Computed values

GaAs (F-43m), Sb_As at the Ga core of the 30° Shockley partial dislocation, Burgers vector 1/6⟨112⟩, line along ⟨110⟩, glide plane (111), core structure: glide set, with its core atoms paired along the line, one defect per 16.0 Å of line | r2SCAN | distance between Sb and its closest neighboring atom at the core, charge 0 2.57 Å | Löwdin charge on Sb at the dislocation core in charge state 0 0.21 e | separation between the most favourable binding site and the centre of the dislocation core in charge state 0 3.5 Å | ΔV/V (Voronoi) of its most favorable site in the clean core (q = 0) 4.4 %